Calculated properties

[PBEsol ΔSCF on r²SCAN+rVV10 geometries] adsorbate-free Ru (0001) facet, surface Ru atom (bonded to 9 Ru, and to C and Co of the adsorbate; 0.1 Å above the adsorbate-free surface's top heavy atom; one of 2 alike) beside intact adsorbed CoCp(CO)2, 0.99 nm⁻² coverage (remark: its lab check passed, but had no case like this; at best metastable, as a reacted form is lower): Fermi-referenced Ru 3d5/2 XPS binding energy calibrated to a single measured peak = 279.73 eV, Ru 3d5/2 CLS relative to the substrate component = -0.26 eV